Computed values

RPBE//rev-vdW-DF2 run on *SiH3 → *SiH2 + *H over Ru(10-11) finished: activation energy from the adsorbed reactant = 0.06 eV
rev-vdW-DF2 run on the reaction Mo(CH2CHCH2)(CO)2* → Mo(CO)2* + CH2CHCH2* on Mo(321) (remark: this method missed its lab check; the barrier may be far too high, as the path may not begin at the reactant's lowest pose; DFT didn't follow the whole path) finished: activation energy from the adsorbed reactant = 0.90 eV
RPBE//rev-vdW-DF2 run on SiHOH* → SiOH* + H* on the Si-terminated (10-11) surface of hexagonal MoSi2 (remark: the saddle has no imaginary mode on a rigid slab) finished: activation energy from the adsorbed reactant = 0.13 eV
r2SCAN+rVV10//rev-vdW-DF2 run on SiF* → F* + Si* on Ir(211) (remark: the same calculation in rev-vdW-DF2 missed its lab check) finished: activation energy from the adsorbed reactant = 2.17 eV
optB88-vdW//rev-vdW-DF2 run on the reaction Ni(iPr-amd)* → Ni(CH3CH(CH3)NC(CH2)NCH(CH3)CH3)* + H* on Ni/Si-terminated NiSi(111), iPr-amd: N,N'-diisopropylacetamidinate (remark: the same calculation in rev-vdW-DF2 missed its lab check) finished: activation energy from the adsorbed reactant = 1.66 eV
r2SCAN+rVV10//rev-vdW-DF2 run on C2H4(ads) → CH2CH(ads) + H(ads) on Si-terminated C54-phase TiSi2(111) (remark: the same calculation in rev-vdW-DF2 missed its lab check) finished: activation energy from the adsorbed reactant = 0.78 eV, saddle-point energy with respect to the gaseous reactant = -0.22 eV
rev-vdW-DF2 run on reaction C2H2* → 2 CH* on Ni-terminated δ-Ni2Si(100) (axes b < a < c) (remark: this method missed its lab check; the saddle has no imaginary mode on a rigid slab; the surface itself rearranges; the barrier may be too low, as DFT didn't follow the whole path) finished: activation energy from the adsorbed reactant = 1.61 eV, saddle-point energy with respect to the gaseous reactant = -0.47 eV
r2SCAN+rVV10//rev-vdW-DF2 run on the reaction SiCl2* → SiCl* + Cl* on W(110) (remark: the same calculation in rev-vdW-DF2 missed its lab check; further bonds break past the saddle) finished: activation energy from the adsorbed reactant = 0.07 eV, saddle-point energy with respect to the gaseous reactant = -3.52 eV
r2SCAN+rVV10//rev-vdW-DF2 run on CH2C(O)CHC(O)O* dissociation into CH2C(CH)O* and CO2* on Cu(111) (remark: the same calculation in rev-vdW-DF2 missed its lab check) finished: activation energy from the adsorbed reactant = 1.25 eV
optB88-vdW//rev-vdW-DF2 run on the reaction HCl* → Cl* + H* on Rh(111) precovered with 6.0 I per nm², 1.01 nm² cell (remark: the same calculation in rev-vdW-DF2 missed its lab check on clean surfaces' barriers) finished: activation energy from the adsorbed reactant = 0.18 eV, E_a,rev (from separately adsorbed products) = 0.78 eV